DFT results

Calculations on ZrTl$_2$Br$_6$ in R$\bar{3}$ with TASK yield a hole mass (harmonic mean over directions) of 1.690 m_e.
With HSE12, we obtain for CdSiSbAs in I2$_1$2$_1$2$_1$ a hole mass (harmonic mean over directions) of 0.161 m_e.
Calculations on Al$_8$GaInAs$_8$Sb$_2$ in C2 with r²SCAN (remark: doubtful) yield a hole mass (harmonic mean over directions) of 0.368 m_e.
With r²SCAN, we obtain for Au$_2$Ca$_3$SrP$_2$ in Cm (remark: doubtful) a hole mass (harmonic mean over directions) of 1.408 m_e.
Calculations on ZnKRbGe in Amm2 with HSE yield a hole mass (harmonic mean over directions) of 1.005 m_e.
Calculations on InGa2Al2B3P8 in P2 with MGGAC yield a hole mass (harmonic mean over directions) of 0.321 m_e.
Calculations on NbTaNa$_2$Se$_3$Te in Cm with r²SCAN (remark: doubtful) yield a hole mass (harmonic mean over directions) of 0.735 m_e.
With rev-vdW-DF2, we obtain for a 2D sheet of TeS$_2$ in C2 (layer count 1) (remark: doubtful: it relaxed to a cell whose proportions differ from the given one's by over 8%) a hole mass (harmonic mean over directions) of 0.919 m_e.
Calculations on a 2D sheet of InSn$_2$SbTe$_5$ in P2$_1$ (number of layers: 2) with r²SCAN (remark: doubtful: differences from other cells or methods may come from unequal k-meshes, smearings or other settings) yield a hole mass (harmonic mean over directions) of 0.247 m_e.
Calculations on Pt$_3$MnO$_8$ in R$\bar{3}$m with rVV10 (remark: not the ground state) yield a hole mass (harmonic mean over directions) of 5.139 m_e and a largest spin moment on one atom of 2.817 μB.
With LAK, we obtain for Al$_3$GaInP$_5$ in R3m a hole mass (harmonic mean over directions) of 0.410 m_e.
Calculations on ThK$_4$O$_4$ in C2/m with r²SCAN+D3(BJ) (remark: doubtful) yield a hole mass (harmonic mean over directions) of 3.242 m_e.
With r²SCAN, we obtain for Bi$_2$CdBa$_2$ in Cmc2$_1$ a hole mass (harmonic mean over directions) of 0.162 m_e.
Calculations on CoRaO$_6$At in P312 with SCAN+rVV10 (remark: doubtful) yield a hole mass (harmonic mean over directions) of 5.619 m_e.
Calculations on AgLaSrSe$_3$ in P2$_1$/m with r²SCAN yield a hole mass (harmonic mean over directions) of 0.554 m_e.
Calculations on Rb2KTa2NbO9 in P3m1 with r²SCAN (remark: doubtful) yield a hole mass (harmonic mean over directions) of 1.503 m_e.
Calculations on Al5Ga3N4P4 in P1 with GGA-PBEsol (remark: doubtful: it relaxed to a cell whose proportions differ from the given one's by over 8%) yield a hole mass (harmonic mean over directions) of 0.455 m_e and an energy of mixing from Ga2NP and Al2NP in the Cm structure of 40.69 meV/atom.
With r²SCAN+D3(BJ), we obtain for ZrOTe in P4/nmm a hole mass (harmonic mean over directions) of 0.434 m_e.
With r²SCAN, we obtain for Tl$_3$Na$_2$Br$_5$ in C2/m a hole mass (harmonic mean over directions) of 1.039 m_e.
Calculations on ZnCdBeTe$_3$ in P3m1 with GLLB-SC yield a hole mass (harmonic mean over directions) of 0.292 m_e.
With rVV10, we obtain for a 2D sheet of InGeTe$_3$ in R$\bar{3}$ (layer count 1) a hole mass (harmonic mean over directions) of 0.228 m_e.
With r²SCAN, we obtain for Zn6S2TeSe3 in P1 a hole mass (harmonic mean over directions) of 0.358 m_e and an energy of mixing from Zn3SSe2 and Zn3STe2 in the Cc structure of 8.883 meV/atom.
With r²SCAN, we obtain for Ag3AsSe4 in Pmn21 (remark: doubtful) a hole mass (harmonic mean over directions) of 1.599 m_e.
Calculations on TeAsCl in P3m1 with LDA+SOC yield a hole mass (harmonic mean over directions) of 0.516 m_e.
With GLLB-SC, we obtain for a sheet of As2Se3 in P-3m1 (2 layers) a hole mass (harmonic mean over directions) of 0.619 m_e.
Calculations on MoKCs$_2$BrCl$_5$ in I4mm with r²SCAN (remark: doubtful) yield a hole mass (harmonic mean over directions) of 3.398 m_e.
Calculations on Al$_2$Ga$_2$S$_2$TeSe$_3$ in P1 with r²SCAN yield a hole mass (harmonic mean over directions) of 0.558 m_e, a shear modulus (Hill average) of 21.91 GPa, a Young's modulus (Hill average) of 53.87 GPa, an energy of mixing from GaAlSSe2 and GaAlSTe2 in the Cc structure of 4.623 meV/atom, a Poisson's ratio (Hill average) of 0.229 and a longitudinal speed of sound in a polycrystal of 3.922 km/s.
With r²SCAN+D3(BJ), we obtain for CdCa$_2$I$_6$ in P$\bar{3}$1m a hole mass (harmonic mean over directions) of 0.750 m_e.
Calculations on BiSb$_3$S$_6$ in P2$_1$/m with r²SCAN yield a hole mass (harmonic mean over directions) of 1.334 m_e.
With r²SCAN+D3(BJ), we obtain for HfS$_2$Br$_2$ in C2/m a hole mass (harmonic mean over directions) of 2.428 m_e.
Calculations on AlCdCuS$_3$ in Cm with r²SCAN+D3(BJ)-ATM (remark: doubtful) yield a hole mass (harmonic mean over directions) of 1.150 m_e.
Calculations on Hf2TiSnS8 in C2/m with optB88-vdW yield a hole mass (harmonic mean over directions) of 0.672 m_e.